Calculated properties

alpha-quartz SiO2 (space group P3_221, #154), Li_i-B_Si complex, charge -1, spin 1/2, about C1 symmetry, nucleus: Si with 4 O at 1.60 to 1.63 Å, 3.17 Å from the atom with the most spin by HSE06 hybrid DFT (remark: this charge is never the stable one; the isotropic part lacks core polarization) → Fermi-contact hyperfine coupling a for silicon-29 -33.3 MHz, anisotropic ²⁹Si hyperfine constant b (A∥ = a + 2b) -2.39 MHz
TiSi2 (space group Cmcm), C49 structure, axes a < c < b, in tension along [100], other stresses relaxed by r2SCAN meta-GGA (remark: past the first instability in r2SCAN) → lateral strain ε_lat normal to the plane containing the load axis and [010] at 15% longitudinal tensile strain -4.0 %, lateral strain ε_lat normal to the plane containing the load axis and [010] at 17.5% longitudinal tensile strain -4.6 %, lateral strain ε_lat normal to the plane containing the load axis and [010] at 20% longitudinal tensile strain -5.3 %, lateral strain ε_lat normal to the plane containing the load axis and [010] at 22.5% longitudinal tensile strain -6.1 %
IrAl (space group Pm-3m), Cd migration by the vacancy mechanism, on Ir's site, paired with a vacancy of Ir by optB86b-vdW on r²SCAN geometries (remark: the same calculation in r2SCAN missed its lab check; an upper bound) → activation energy of diffusion at a fixed vacancy concentration 4.25 eV
amorphous ternary oxide containing gallium and zinc in a mole ratio of 5 to 1, O atom (bonded to 3 Ga; 3.76 Å from the defect) at interstitial H (charge -1; as a hydroxyl; nearest metals Ga at 2.4 Å, Ga at 2.6 Å, Zn at 2.7 Å, Ga at 3.0 Å and Ga at 3.2 Å) by HSE06 on r²SCAN geometries (remark: such values missed their lab check; a learned potential made the glass; metals trap two of the electrons; includes a lasting rearrangement of the glass) → NQCC C_Q for ¹⁷O -5.44 MHz
amorphous In-Zn oxide (In:Zn = 1:5), O atom (bonded to 2 In and 3 Zn; 2.66 Å from the defect) at an O vacancy holding two H (charge +2; as one H on metal and a hydroxyl; the missing O was bonded to 2 In and 2 Zn; nearest metals Zn at 1.8 Å, In at 2.4 Å, In at 2.4 Å, Zn at 2.8 Å and Zn at 3.6 Å) by r2SCAN meta-GGA (remark: such values missed their lab check; a learned potential made the glass) → NQCC C_Q for ¹⁷O 1.17 MHz, asymmetry parameter η of the electric field gradient tensor 0.83
monoclinic HfO2, H_i-Ca_Hf complex, charge 0, spin 1/2, about C1 symmetry, nucleus: O with 3 Hf at 2.10 to 2.15 Å and 1 O at 2.31 Å, 2.31 Å from the atom with the most spin by DD-PBE0 on HSE06 geometries (remark: this charge is never the stable one) → a_iso(¹⁷O) -50.3 MHz, ¹⁷O anisotropic HFCC A_aniso (A∥ = A_iso + 2A_aniso) -54.1 MHz, electric quadrupole interaction constant eQV_zz/h of O-17 -5.19 MHz, spin density integrated over the atom's Voronoi cell 0.332 electrons
reaction Rh(MeCp)(chd)* → Rh(cyclo[CH2CHCHCHCHCH])(MeCp)* + H* on Rh(111) precovered with 1.3 (MeCp) per nm², 1.57 nm² cell, chd: 1,3-cyclohexadiene by harmonic transition-state theory on rev-vdW-DF2 (remark: this method missed its lab check on clean surfaces' barriers; may be too fast, as any rise to the separated fragments isn't counted) → decadic logarithm of the forward rate coefficient in s⁻¹ at 200 °C 7.1, decadic logarithm of the forward rate coefficient in s⁻¹ at 300 °C 8.1, decadic logarithm of the forward rate coefficient in s⁻¹ at 400 °C 8.8
clean Pt(111), ordered monolayer of the carboxylic acid C3H6O2 (R-COOH → RCOO* + ½ H2, R = ethyl), molecular coverage 3.75 nm⁻², 1 per periodic cell by BEEF-vdW on rev-vdW-DF2 geometries (remark: this kind of calculation missed its lab check; such changes were mostly too negative) → ΔΦ -1.74 eV
tetragonal Hf1 O4 Si1 (space group I4_1/amd, #141), V_O-F_O complex, charge -2, spin 1/2, about Cs symmetry, nucleus: Si with 2 O at 1.75 Å and 1 Hf at 2.51 Å, 2.51 Å from the atom with the most spin by HSE06 hybrid DFT (remark: the isotropic part lacks core polarization) → Fermi-contact hyperfine coupling a for silicon-29 78.2 MHz, anisotropic ²⁹Si hyperfine constant b (A∥ = a + 2b) -17.5 MHz
InGaZnO4 (amorphous, surface OH: 6.9 nm⁻²), band of the O-H stretch of hydrogen-bonded OH bonded to Ga and In (one mode per cell) at the reacting site after the step O-H* + AlMe3 → O-AlMe2* + CH4, in-plane cell area of 1.2 nm² by GGA-PBEsol (remark: not checked against measurements; one small patch, and a learned potential made the glass; the product may have lower forms; rough, from few k-points) → absolute IR intensity A per cell (E ∥ surface, both directions summed) 2200 km/mol
Si(NH2)3-NH2 + H2O reaction in aqueous solution (Si–N cleavage, silicon nitride cluster model), 1 further explicit water, in pure water, associative path by PBE0-D3(BJ)/SMD//B3LYP-D4 (remark: this method missed its lab check; the change with temperature is unreliable; ωB97M-V's Si-N barriers are far below those from measured etch rates) → log10(k_Eyring/s⁻¹) per bond at 80 °C in pure water -0.7, log10(k_Eyring/s⁻¹) per bond at 160 °C in pure water 0.4
amorphous ternary oxide containing indium and zinc in a mole ratio of 1 to 1, O atom (bonded to 4 In; to 3 In without the defect; 3.20 Å from the defect) at an O vacancy (charge +2; the missing O was bonded to 3 In and 1 Zn; nearest metals Zn at 1.8 Å, In at 2.5 Å, In at 2.7 Å, In at 2.7 Å and Zn at 3.0 Å) by HSE06 on r²SCAN geometries (remark: such values missed their lab check; a learned potential made the glass; includes a lasting rearrangement of the glass) → NQCC C_Q for ¹⁷O 1.64 MHz
Cl transfer to the surface (SiH2Cl2* → SiH2Cl* + Cl*) on the Si-terminated NbSi2(10-12) slab with a preadsorbed Nb layer of 16.9 atoms nm⁻², in-plane cell area 1.53 nm² by r²SCAN+rVV10//rev-vdW-DF2 (remark: the same calculation in rev-vdW-DF2 missed its lab check on clean surfaces' barriers; the layer has a lower arrangement that the search missed; the surface itself rearranges; the layer is metastable; the clean surface's value is doubtful; further bonds break past the saddle) → transition-state energy relative to that on the clean surface, both referenced to the gas phase -2.77 eV
rutile TiO2 (space group P42/mnm), Zn on Ti's site, net spin 1 μB at charge -1 and 0 μB at charge -2 by DD-r²SCAN (remark: one charge is never the lowest (negative U); depends on the cell's size) → ΔQ (-1/-2) 3.18 amu^½ Å, maximum atomic displacement between charge states -1 and -2 0.26 Å
Si:Cd (Fd-3m, [Cd] = 7.7×10²⁰ cm⁻³, 1.56% of Si sites), periodic dopants in charge state q = 0, undoped lattice parameters from r2SCAN, w/o SOC by HSE06 on r²SCAN geometries (remark: not checked against measurements; its carriers are neither clearly free nor bound) → mag. moment/dopant 2 Bohr magnetons, Cd local moment 0.19 Bohr magnetons, spin magnetic moment on the atoms coordinating Cd 0.38 Bohr magnetons
I-adsorbed Si(111) (θ = 10.4 I/nm², clean starting surface: 2×2 with adatoms and rest atoms), removal of one surface atom as SiI3(g), surface area of 1.53 nm² per cell by RPBE//r²SCAN+rVV10 (remark: not checked against measurements; a rebuilt layer, which a real surface needn't reach; an upper bound) → lowest removal energy found among the sites, with any ligands supplied by the surface -0.18 eV
H–Ge(100)(2×1) with one Ge–H bond per dimer atom, surface Ge atom (bonded to 3 Ge, and to O of the adsorbate; 0.1 Å below the adsorbate-free surface's top heavy atom) beside reacted O3 (turned into HO3 (with H from the slab, on Ge)), coverage 0.78 × 10¹⁴ cm⁻² by HSE06 ΔSCF on r²SCAN+rVV10 geometries (remark: a 3p hole stands in for the 3d one; other products may be lower) → Ge 3d5/2 binding energy (referenced to the vacuum level of the adsorbate-free surface, calibrated to one measured line) 34.22 eV, Ge 3d5/2 CLS relative to the substrate component 0.51 eV
clean GaAs(110) surface, reaction CCl4(g) → CCl3* + Cl* (dissociative adsorption; CCl3 goes to the As atom and Cl to the Ga atom) at two top atoms that face each other across a trough (bare Ga and bare As), A = 1.35 nm² per surface cell by r²SCAN+rVV10 (remark: not checked against measurements) → energy of adsorption before reaction, with negative values for bound states -0.45 eV, reaction energy with the separated reactants as the zero of energy, to the product -1.52 eV
4H-SiC(0001) with 1 ML OH (one per top Si), reaction O-H* + InMe3 → O-InMe2* + CH4 (first ligand exchange), in-plane supercell area of 0.98 nm² by rev-vdW-DF2//r²SCAN+rVV10 (remark: not checked against measurements; on the hexagonally stacked one of this polytype's two terraces) → energy change on reactant adsorption (adsorbed minus separated) -0.55 eV, energy of reaction ΔE_r (reactants and products both separated) -1.55 eV, E(adsorbed products before desorption) − E(separated reactants) -1.72 eV, desorption energy E_des of the gaseous product 0.17 eV
wurtzite AlN, point defect Ti_Al, charge -1, spin 1, about C3v symmetry, nucleus: N with 3 Al at 1.84 Å and 1 Ti at 2.22 Å, 2.22 Å from the atom with the most spin by PBEsol on HSE06 geometries → a_iso(¹⁴N) -2.72 MHz, ¹⁴N anisotropic hyperfine constant b (A∥ = a + 2b) -0.40 MHz, ¹⁴N nuclear quadrupole coupling constant 0.04 MHz, spin density integrated over the atom's Voronoi cell 0.054 electrons
hydroxylated monoclinic ZrO2(-111), with 4.5 bridging OH per nm², surface Zr atom (bonded to 8 O; 1.9 Å below the adsorbate-free surface's top heavy atom) beside intact adsorbed Si(OEt)4, coverage 0.75 per nm² by r²SCAN+rVV10 (remark: a bond of the surface opens) → distance from Zr to its nearest bonded O neighbour 2.08 Å, distance from Zr to its farthest bonded O neighbor 2.30 Å
cleavage of the Si–C bond in Si(OH)F2-CH2SiH3 (model cluster for SiC or SiCO) by aqueous NH2O⁻, explicit solvation by 3 further H2O, 1 mol dm⁻³ etchant, by an associative mechanism by DLPNO-CCSD(T)/CBS//B3LYP-D4 plus ωB97M-V/SMD solvation (remark: this method missed its lab check) → ΔG_RC relative to isolated reactants (T = 25 °C) -39.3 kJ mol⁻¹, Gibbs energy of the first transition state relative to the separated reactants (2 Si-O bonds form and H transfer, 25 °C) 73.9 kJ/mol, ΔG(separated reactants → intermediate adduct) at 25 °C 15.8 kJ mol⁻¹, Gibbs energy of the Si–C cleavage/H-transfer transition state (TS2) at 25 °C measured from the reactants at infinite separation 83.1 kJ mol⁻¹, Gibbs free energy of the product complex relative to the separated reactants at 25 °C -121.2 kJ mol⁻¹
clean Mo(110), Ta atom (bonded to 5 F, and to Mo of the surface) of intact adsorbed TaF5, coverage 0.89 × 10¹⁴ cm⁻² by r²SCAN on r²SCAN+rVV10 geometries (remark: partly dissociated, with a bond stretched by over 18%) → Q_Bader of Ta (ground state) 2.23 e, Bader charge of Ta with the core hole (hole charge included) 1.79 e, gain in QTAIM electron population of the adsorbate due to the core hole (exaggerates the charge transfer) 1.26
hexagonal Pd2 Si1 (space group P-62m, #189), point defect Mg_Pd, most favorable crystallographically distinct site by r2SCAN meta-GGA (remark: not checked against measurements) → dissolution energy of Mg with elemental bulk Mg and Pd as reference states 0.06 eV